Compound  Space group  System  Theory  Strain along the (0001) plane normal [%]
Mo1 S2 Se2 Ta1  P-6m2, hexagonal  ε_biax = -2% in the (0001) plane  PBE+D3(BJ)  0.586